Calculated properties

Compound & Case & Method & Remark & Result \\
\hline
reaction Cu(acac)2(g) + 4 Al(CH3)3(g) → CuAl2(s) + 2 Al(acac)(CH3)2(g) + 8/3 CH3CCH(g) + 20/3 H2(g) & acac: acetylacetonate & ωB97M(2) with measured sublimation enthalpies and rev-vdW-DF2's formation energy of the solid & the same calculation in ωB97M-V missed its lab check & 298 K reaction enthalpy 1.41 eV \\
one molecule of H$_{2}$S on freestanding holey graphene with one carbon hexagon removed and the 6 C atoms bordering the hole exchanged for N & activated complex for permeation & r²SCAN+rVV10 & the molecule can also react with the sheet & 7th highest harmonic wavenumber of the guest species (membrane atoms fixed) 167 cm-1; 8th highest harmonic wavenumber of the guest species (membrane atoms fixed) 120 cm-1; imaginary frequency along the reaction coordinate with the sheet fixed 187 cm-1 \\
gaseous InEt2Cl & name: chlorodiethylindium & ωB97X-D3(BJ) & - & q$_{Hirshfeld}$(In) 0.60 e; sum of Hirshfeld atomic charges within each ethyl group -0.13 e; q$_{Hirshfeld}$(Cl) -0.33 e \\
clean Rh(111) surface & surface Rh atom (bonded to 9 Rh, and to C of the adsorbate; level with the adsorbate-free surface's top heavy atom; one of 3 alike) beside reacted AlMe2(OiPr) (split into C4H10AlO (on Rh) and CH3 (on Rh)), surface coverage 1.01 nm⁻² & RPBE ΔSCF on r²SCAN+rVV10 geometries & its lab check passed, but had no case like this; other products may be lower & Rh 3d5/2 core-level binding energy (CLBE, Fermi-level reference, aligned to one measured peak) 306.96 eV; Rh 3d5/2 CLS relative to the substrate component -0.26 eV \\
bare TiN(100) & reaction [C4H9S]* + Ru(C6H6)(chd) → [C4H9S]Ru(C6H6)* + chd (Ru(C6H6)(chd) = (benzene)(1,3-cyclohexadiene)ruthenium) at a full inhibitor layer of butanethiol (bound by BuSH → C4H9S* + ½ H2; 5.6 per nm²), less one molecule per cell,, 1.78 nm² cell, gas at 10 Pa & transition-state theory on rev-vdW-DF2//r²SCAN+rVV10 & not checked against measurements; a higher saddle may lie on the way; from a constrained structure, not a true saddle; the reference layer relaxed to a lower form; with estimated vibrations & log10 of the net turnover frequency in s⁻¹ at 150 °C, neglecting competing reactions -47.1; log10 of the net turnover frequency in s⁻¹ at 250 °C, neglecting competing reactions -38.3; log10 of the net turnover frequency in s⁻¹ at 350 °C, neglecting competing reactions -32.3 \\
monolayer MoS$_{2}$ with 5.7 S per nm² replaced by O & removal of one surface atom as SO2(g), cell area 1.40 nm² & rev-vdW-DF2//r²SCAN+rVV10 & not checked against measurements; an upper bound & E$_{removal}$ (easiest site found, any ligands from the surface) 8.60 eV \\
rearranged a-Si$_{3}$N$_{4}$ + F + NH system & one impact of a neutral 25 eV Ar atom, incident along the normal, on a line that passes 0.33 Å from H 1.0 Å below the top and 0.78 Å from N 1.8 Å below the top, slab at 0 K & r²SCAN molecular dynamics & the total energy wasn't well conserved; one trajectory, not a mean; a learned potential made the glass & energy of the most energetic Si recoil in the target 1.90 eV; energy of the most energetic N recoil in the target 5.47 eV; energy of the most energetic F recoil in the target 1.63 eV; energy of the most energetic H recoil in the target 3.04 eV \\
amorphous Ga$_{2}$O$_{3}$ (a-Ga$_{2}$O$_{3}$) & Ga atom (bonded to 5 O; to 4 O without the defect; 3.92 Å from the defect) at interstitial H (charge -1; as H on metal; nearest metals Ga at 1.6 Å, Ga at 1.9 Å, Ga at 2.8 Å, Ga at 2.9 Å and Ga at 2.9 Å) & HSE06 on r²SCAN geometries & such values missed their lab check; a learned potential made the glass; usually not the lowest form at this charge & C_Q(⁷¹Ga) -10.8 MHz \\
OH,H-co-terminated Si(100)-(2×1), one OH and one H per dimer, with same-side placement of every OH in the row & etch step (*Si)2(*SiH)Si(OH) + HF(g) → (*Si)(*SiH)SiF(OH) + *SiH (HF breaking the Si-Si back bond), cell area 1.18 nm² & r²SCAN+rVV10 & this method missed its lab check on barriers & intrinsic activation energy (relative to the adsorbed reactant) 1.81 eV; transition-state energy relative to the separated reactants 1.08 eV; reverse activation energy 1.98 eV \\
amorphous InGaZnO$_{4}$ (a-InGaZnO$_{4}$) & Ga atom (bonded to 4 O and 1 H; to 4 O without the defect; 2.07 Å from the defect) at interstitial H (charge -1; as H on metal; nearest metals Ga at 1.6 Å, Ga at 2.1 Å, Zn at 3.3 Å, In at 3.3 Å and Ga at 3.3 Å) & HSE06 on r²SCAN geometries & such values missed their lab check; a learned potential made the glass; usually not the lowest form at this charge & C_Q(⁷¹Ga) 20.3 MHz \\
clean W(110) surface versus an a-SiO$_{2}$ surface with 4.1 OH groups per nm² & initial uptake of tetrakis(ethylmethylamido)hafnium after the inhibitor bis(dimethylamino)dimethylsilane (100 Pa; a full layer wherever it stays), p$_{precursor}$ = 10 Pa & transition-state theory on r²SCAN+rVV10 (no better than guessing on published processes) & this method missed its lab check on sticking probabilities; first steps on ideal surfaces, not a film's selectivity; one patch of a glass that a learned potential made; the slab has a lower form; this approach missed its lab check on selectivity; uptake on SiO2 is rough; uptake on W(110) may be too high & base-10 logarithm of the uptake rate on W(110) relative to SiO$_{2}$ at 150 °C -6.2; base-10 logarithm of the uptake rate on W(110) relative to SiO$_{2}$ at 250 °C -4.9; base-10 logarithm of the uptake rate on W(110) relative to SiO$_{2}$ at 350 °C -4.0 \\
Ge-doped tetragonal ZrO$_{2}$ (P42/nmc) with 6.25% of the cation sites substituted & polar-phase (001) in-plane lattice, ε$_{∥}$ = -3%, this phase in its lowest-energy epitaxial orientation, single quasirandom Zr$_{30}$Ge$_{2}$O$_{64}$ supercell & DFT (LDA) & the same calculation in r2SCAN+rVV10 missed its lab check & one third of the trace of the static dielectric tensor at fixed strain 33.9; static relative permittivity perpendicular to the film (constant strain, fourfold axis normal to the film) 19.5; lowest principal static κ at fixed strain 19.5; intermediate principal static dielectric constant at constant strain 36.9; highest principal static relative permittivity at constant strain 45.3 \\
a-SiOC (9 at.% C, H-free, Si$_{42}$C$_{10}$O$_{64}$ supercell) & one Cl2 molecule, most favorable site in one cell, center to nearest glass atom 3.33 Å before insertion, shortest contact after insertion 2.76 Å for Cl–O & r²SCAN+rVV10 & not checked against measurements; the glass is a bond-switching model; for the intact gas, which may also react with the glass & incorporation energy E$_{inc}$ (free-gas reference, negative means bound) -0.60 eV; ZPE correction to the solution energy 0.02 eV \\
gas-phase reaction Al(N(CH3)2)Cl2 → AlCl2 + N(CH3)2 & - & RPBE//PBE0-D3(BJ) & not checked against measurements & 298 K enthalpy of reaction 321.9 kJ mol⁻¹ \\
cubic-derived (Fm-3m) ZrO$_{2}$ (111) film with 2 layers of metal ions and vacuum on both sides & clean slab with symmetry constraints & HSE06 on r²SCAN+rVV10 geometries & not checked against measurements; keeps its phase only while its symmetry is held; the k-mesh can miss a band edge & mean ionization potential (IP) of the top and bottom surfaces 7.91 eV; E$_{ea}$ averaged over the two sides 2.35 eV; theoretical E$_{gap}$ (counting any surface states) 5.6 eV \\
NH$_{2}$ adsorbed on the Al/Ni-terminated NiAl(110) surface & - & optB88-vdW//rev-vdW-DF2 & the same calculation in rev-vdW-DF2 missed its lab check & reaction energy of formation from gaseous NH$_{3}$ and gaseous H$_{2}$ -0.53 eV \\
gas-phase reaction Al(CH3CH(CH2)CH3)2Cp → Al(CH3CH(CH2)CH3)(CH3)Cp + CH3CHCH2 & - & optB88-vdW//PBE0-D3(BJ) & not checked against measurements & 298 K enthalpy of reaction 74.8 kJ mol⁻¹ \\
reaction Zr(N(CH3)2)2(Cp)* → Zr(N(CH3)2)(Cp)* + N(CH3)2* on Si-terminated ZrSi2(021) (axes c < a < b) & - & harmonic transition-state theory on rev-vdW-DF2 & this method missed its lab check on barriers; the barrier may be far too high, as the path may not begin at the reactant's lowest pose & decadic logarithm of the forward rate coefficient in s⁻¹ at 200 °C 9.8; decadic logarithm of the forward rate coefficient in s⁻¹ at 300 °C 10.4; decadic logarithm of the forward rate coefficient in s⁻¹ at 400 °C 10.8; log10(k$_{rev}$/s⁻¹) at 300 °C, per site at unit coverages 2.7 \\
gas-phase reaction SnMe3(OiPr) → SnMe3(OH) + propene & - & ωB97M-V//PBE0-D3(BJ) & not checked against measurements & molar enthalpy of reaction, Δ_rH_m, at 298 K 60.6 kJ mol⁻¹; Gibbs free energy change of the reaction at 298 K and 1 bar 6 kJ mol⁻¹; Gibbs free energy change of the reaction at 500 K and 1 bar -34 kJ mol⁻¹; Gibbs free energy change of the reaction at 700 K and 1 bar -73 kJ mol⁻¹ \\
4H-SiC & defect pair of nitrogen at an interstitial site and phosphorus incorporated on the silicon sublattice, 4H polytype, charge +1, spin 1/2, on the quasi-cubic site of Si, about C1 symmetry, nucleus: P with 4 C at 1.73 to 1.82 Å, part of the defect, 1.73 Å from the atom with the most spin & PBEsol on HSE06 geometries & - & spin-up minus spin-down electron count in the atom's Voronoi cell 0.018 electrons \\
aqueous species Ru(C$_{4}$H$_{3}$O$_{4}$)(OH)(H$_{2}$O)$_{4}$⁺ & octahedral, doublet, ligand bound by 1 carboxyl O, protonated at carboxyl O; ligand, in any protonation state: maleate & B3LYP-D4/C-PCM with no outer waters & - & highest vibrational wavenumber in the harmonic approximation 3790 cm-1 \\
amorphous In-Zn-O with In:Zn = 1:2 & O atom (of a hydroxyl; neighbours Zn at 2.05 Å (which has 4 O), Zn at 2.23 Å (4 O), In at 2.29 Å (6 O), Zn at 2.44 Å (5 O); H at 0.972 Å; 0.97 Å from the defect) at interstitial H (charge +1; as a hydroxyl; nearest metals Zn at 2.4 Å, Zn at 2.6 Å, Zn at 2.6 Å, In at 2.7 Å and Zn at 2.8 Å) & LAK on r²SCAN geometries & such values missed their lab check; a learned potential made the glass & C_Q(¹⁷O) -6.52 MHz; asymmetry parameter of the nuclear quadrupole interaction 0.24 \\
gas-phase reaction Si(OH)(OMe)3 → Si(OH)(OMe)2 + OMe & - & CCSD(T)//PBE0-D3(BJ) & not checked against measurements & BDE at 298 K 525.2 kJ mol⁻¹ \\
α-cristobalite SiO2(101) with 4.9 single silanols per nm² & band of the bend of OH bonded to Si (mixed with the motion of the slab's own bonds; Si-O stretch of OH bonded to Si; the higher in wavenumber of 2 such; 5 modes per cell) at the reacting site before the step O-H* + Si(nPr)(OMe)3 → O-Si(nPr)(OMe)2* + MeOH, 1.6 nm² cell & DFT-PBEsol & not checked against measurements; rough, from few k-points & IR intensity per cell summed over both in-plane directions 390 km/mol \\
gaseous IF⁻ & doublet, anion of: iodine monofluoride & ωB97X-D3(BJ) & - & q$_{Hirshfeld}$(I) -0.49 e; q$_{Hirshfeld}$(F) -0.51 e; Hirshfeld atomic spin population of iodine 0.69; Hirshfeld atomic spin population of fluorine 0.31 \\
lithium-doped tetragonal ZrO$_{2}$ (space group P42/nmc) with Li on 6.25% of its cation sites and compensating vacancies on 4.69% of its O sites & fully relaxed, single Zr$_{30}$Li$_{2}$O$_{61}$ SQS & r²SCAN+rVV10 & - & crystal volume per cation-sublattice site 33.34 Å3 \\
a-InGaZnO (In:Ga:Zn = 4:1:1) & O atom (bonded to 3 In and 1 Ga at 1.88 to 2.58 Å), pristine, quenched model 3 & HSE06 on r²SCAN geometries & such values missed their lab check; a learned potential made the glass & C_Q(¹⁷O) -3.71 MHz \\
aqueous cleavage of the Si-O bond of Si(OH)3-OB(OH)3⁻ (a cluster model of borosilicate glass) by F⁻ & microsolvated by 3 extra waters, 1 mol/L etchant, associative route & LC-ωPBE-D3(BJ)/SMD//B3LYP-D4 & this method missed its lab check; continuum solvation is poor at so high a charge & Gibbs free energy of activation ΔG‡ at 25 °C for the greatest climb from the reactants or any previously reached minimum 91.3 kJ mol⁻¹; lg(k/s⁻¹) per bond from Eyring theory at 25 °C and c(etchant) = 1 mol/L -3.2 \\
an N vacancy near the interface of Si3N4 on the polar faces of Al0.25Ga0.75N & 4.0 Å into the amorphous Si3N4 from interface 2, the N face, (000-1), of Al0.25Ga0.75N against Si3N4, at a site bonded to 3 Si, Fermi level at the VBM of Al0.25Ga0.75N, against N2 molecules & DFT-r2SCAN & one site in one model; the defect moves or rebonds away from this site; not checked against measurements & E^f (q = -1) 5.10 eV \\
transition state for formation of AlH(SiH$_{3}$)(CH$_{3}$) and SiH$_{3}$CH$_{3}$ from AlH(CH$_{3}$)$_{2}$ and Si$_{2}$H$_{6}$ by homogeneous vapor-phase silylation & along the singlet reaction coordinate & ωB97X-D3(BJ) & - & incipient Si–C bond distance 2.18 Å; MBO of the forming Si–C bond 0.58 \\
O-covered Mo(110) (0.50 ML, threefold sites, 2×1) & O atom (in C2H5O; bonded to C, and to 3 Mo of the surface) of reacted SiMe3(OEt) (split into C3H9Si (on O) and C2H5O (on Mo)), surface coverage 0.89 nm⁻² & PBEsol ΔSCF on r²SCAN+rVV10 geometries & not checked against measurements; other products may be lower & core-level O 1s binding-energy shift (relative to O bonded to C and Si in gaseous SiMe3(OEt), after adding the adsorbate-free surface's work function) -0.12 eV \\
bare Ru(0001) & reaction HfI4 → HfI3* + I* at a full inhibitor layer of aniline (bound by aniline → C6H6N* + ½ H2; 1.9 per nm²), 1.57 nm² cell, gas at 10 Pa & transition-state theory on optB88-vdW//r²SCAN+rVV10 & not checked against measurements; an unconfirmed saddle; the inhibitors move aside, over an unknown barrier; with estimated vibrations & decadic logarithm of the reverse reaction rate constant, k in s⁻¹, at 250 °C 11.8; log10 of the reaction probability per surface collision at 250 °C 0.0 \\